crystal; symmetry; functional; result
LaIrSn3; P4/nmm; r2SCAN; "D_calc 8.92 g/cc; E_compound − E_competing phases 138 meV atom⁻¹; crystal binding energy relative to isolated atoms 4.69 eV per atom; N(EF) 0.42 per eV per atom"
LiLa₂Ir; Fm-3m, No. 225; PBE; "D_calc 8.09 g/cc; crystal binding energy relative to isolated atoms 4.72 eV per atom; N(EF) 0.70 per eV per atom"
In(SeO₄)(OH); P-1, No. 2; r2SCAN; "D_calc 4.27 g/cc; E_compound − E_competing phases -17 meV atom⁻¹; crystal binding energy relative to isolated atoms 3.83 eV per atom"
Mg₂PtO₄; Cmmm, No. 65; r2SCAN; "D_calc 6.60 g/cc; E_compound − E_competing phases 17 meV atom⁻¹; crystal binding energy relative to isolated atoms 4.92 eV per atom"